DFT results

DFT (r2SCAN) predicts that the neutral O vacancy in BaTa2O6 (P-31m) has a vacancy-induced Δμ_tot of 0.00 Bohr magnetons.